compound; space group; method; volume [Å³/atom]
FeHf2Rh; P4/mmm; DFT (PBEsol); 15.9